DFT results

With DD-r2SCANH, we obtain for Pt substituting for Ag in Ag2CO3 [P21/m] (1 in 12) a theoretical occupied-unoccupied gap of 1.847 eV, a total spin magnetic moment of the cell of 1 μB and a maximum site-projected spin moment of 0.498 μB.
Calculations on the (100) surface of Zr2TiGe2 [P4/mbm] (10.4 Å film) with hybrid DFT (HSE06) (remark: doubtful: it includes the strain energy of another functional's geometry) yield a surface energy of 2.33 J/m2.
Calculations on VSn2O6 [C2/m] with LDA+U (remark: doubtful: it includes the strain energy of another functional's geometry) yield an enthalpy of mixing ΔH_mix from the C2/m end members SnO2 and VO2 of 8.203 meV per atom.
Calculations on a (10-10) slab of rhombohedral W2Co3Ni3 [R32] (3.9 Å film) with DFT (PBEsol) yield an electronic density of states near the Fermi level (within about 0.2 eV) of 1.251 states/eV per atom, a spin polarization near EF of -27.64 % and a maximum site-projected spin moment of 1.247 μB.
Calculations on a (110)-oriented film of MgLaNiAl (about 8 Å thick (on the ordered crystal's own axes), with Ga for the outermost Al) with DFT (r2SCAN) yield an E_vac − EF of 4.04 eV.
With hybrid DFT (HSE06), we obtain for a (0 1 0) slab of orthorhombic Mn2Co3Si [Cmmm] (17.9 Å film) an E_vac − EF of 4.55 eV.
With DFT-LDA, we obtain for a neutral In vacancy (V_In) (site 3 of 4) in tetragonal In7As5Sb2 [I-4m2] (28-atom cell, from the pure elements) (remark: doubtful: it includes the strain energy of another functional's geometry) a ΔEf of 2.64 eV.
With hybrid DFT (HSE06), we obtain for an As substitutional on P (As_P) (3-fold site) in trigonal RhNiP [P31m] (1 in 9) (remark: doubtful: it includes the strain energy of another functional's geometry) a ΔE_sub of 0.64 eV.